formula, symmetry, method, remark, heat of formation [eV per atom]
Ba2Ca2As2O, I4/mmm, HSE, doubtful: it includes the strain energy of another functional's geometry, -1.86
InCuS, R-3m, HSE, doubtful: it includes the strain energy of another functional's geometry, -0.10